DFT results

RPBE on rescaled rev-vdW-DF2 geometries predicts that a substitutional In impurity at a lattice site 0.3 Å beneath the (10-11) surface of Ru (remark: the same calculation in rev-vdW-DF2 missed its lab check on pure metals) has an In-on-Ru defect formation energy E_f (chemical potentials: gas-phase InH3 − 3/2 H2 for In, elemental solid for Ru) of -2.69 eV and a solute segregation energy (zero at the corresponding site 4.4 Å deep, negative where this site is more stable) of -2.09 eV.

RPBE on rescaled rev-vdW-DF2 geometries gives Si/Ti-terminated C54-TiSi2(131) with one Ti atom at 2.8 Å depth replaced by Ni (lattice parameters a < b < c) (remark: the same calculation in rev-vdW-DF2 missed its lab check on pure metals) a substitutional formation energy referenced to ferromagnetic solid Ni and to solid Ti of 1.79 eV and a solute segregation energy (zero at the corresponding site 4.6 Å deep, negative where this site is more stable) of 0.17 eV.

r2SCAN predicts that Sn_Ta in a-Ni50Ta50 (avg. over sites) (remark: not checked against measurements; a learned potential made the glass; only 2 sites gave a value) has a substitution energy with bulk Sn and bulk Ta as reference states of 0.05 eV.

PBEsol on r²SCAN geometries predicts that K substituting for Ti in amorphous TiB₂ (mean over sites) (remark: not checked against measurements; a learned potential made the glass) has a substitution energy with bulk K and bulk Ti as reference states of 6.39 eV.